formula	space group	method	width of the Fermi-level window between the doping limits [eV]
Ga2Se5	C2/m	derived from HSE06, and from the study of doping limits (r2SCAN+rVV10, against HSE06's band edges)	0.73
Sn3Ga10Mg3P16	P-43n, no. 218	derived from HSE06, and from the study of doping limits (r2SCAN, against HSE06's band edges)	0.60
ZnAlAsS	Cc	derived from HSE06, and from the study of doping limits (r2SCAN, against HSE06's band edges)	1.25
NaCdInI4	Pnma	derived from HSE06, and from the study of doping limits (r2SCAN, against HSE06's band edges)	0.54
β-Ga2Se3	Cc	derived from HSE06, and from the study of doping limits (r2SCAN+rVV10, against HSE06's band edges)	2.13
MgLi2SiTe3Se	Pc, no. 7	derived from HSE06, and from the study of doping limits (r2SCAN, against HSE06's band edges)	0.75
InPrSrS4	Pnma, no. 62	derived from HSE06, and from the study of doping limits (r2SCAN+rVV10, against HSE06's band edges)	0.69
CuDyO2	P63/mmc, no. 194	derived from HSE06, and from the study of doping limits (r2SCAN, against HSE06's band edges)	2.16
AgCsTe	P213, no. 198	derived from HSE06, and from the study of doping limits (r2SCAN, against HSE06's band edges)	1.39
α-boron suboxide	-	derived from HSE06, and from the study of doping limits (r2SCAN, against HSE06's band edges)	5.12
Ga2Ge2S5	Pna21, no. 33	derived from HSE06, and from the study of doping limits (r2SCAN, against HSE06's band edges)	0.84
Al5AgS8	Pmma, no. 51	derived from HSE06, and from the study of doping limits (r2SCAN+rVV10, against HSE06's band edges)	1.33
Al35Si2P35	P3m1, no. 156	derived from HSE06, and from the study of doping limits (r2SCAN, against HSE06's band edges)	0.68
GaKP2	P212121, no. 19	derived from HSE06, and from the study of doping limits (r2SCAN, against HSE06's band edges)	1.90
La3SbS6	P63, no. 173	derived from HSE06, and from the study of doping limits (r2SCAN, against HSE06's band edges)	1.18
VHgAgO4	C2/c, no. 15	derived from HSE06, and from the study of doping limits (r2SCAN, against HSE06's band edges)	0.62